Crystal; Symmetry; System; Theory; Remark; Hf-177 isotropic HFCC [MHz]; Axial part (A∥ − A_iso)/2 of the ¹⁷⁷Hf hyperfine tensor [MHz]
monoclinic HfO2; P2_1/c; Be at the Hf position (Be_Hf), charge -1, spin 1/2, about C1 symmetry, nucleus: Hf with 7 O at 2.03 to 2.24 Å, 2.24 Å from the atom with the most spin; DD-PBE0 on HSE06 geometries; "this charge is never the stable one; the isotropic part lacks core polarization"; -10.3; -0.68